Computed values

formula & case & functional & remark & result \\
\hline
(10$\bar{1}$0) surface of wurtzite ZnO with 6.0 HBr per nm² adsorbed on the bare surface & removal of one surface atom as H2O(g), lateral cell area of 1.34 nm² & r2SCAN+rVV10 & not checked against measurements; a rebuilt layer, which a real surface needn't reach; an upper bound & minimum removal energy over the sites sampled, any ligands coming from the surface 1.28 eV \\
Mn at the (11-22)[1-100] symmetric tilt grain boundary in hcp Ru & substituting for Ru, 4.23 solute atoms per nm² & PBEsol + Landauer transport & the same calculation in r2SCAN missed its lab check on pure metals' clean boundaries; the functionals differ widely on the added resistance; what a magnetic solute adds depends strongly on the functional; may not be converged & AR_↑ 0.930 fΩ m²; specific resistance of the spin-down channel 1.11 fΩ m² \\